Simulation summary

Formula & System & Functional & Remark & Net Sc growth per cycle (300 °C) [atoms/nm²] \\
\hline
thermal ALD of ScSi on Sc/Si-terminated ScSi(010) (axes c < a < b) from Sc(N(CH3)2)3, then Si2H6 & doses: 10 Pa for 2 s then 100 Pa for 10 s, with 5 s purges & a mean-field microkinetic model on optB88-vdW//rev-vdW-DF2 (worse than guessing on published processes) & this model missed its lab check; the model has no silicide that is richer in Si; growth from the precursor alone may be false; the model has no sink for the precursor's carbon, so any that stays limits growth; saturation is unsure, as dense layers rebuild the surface; no growth of ScSi, with solid C favoured; that may be false, as this functional puts deposition too far uphill & 0.00 \\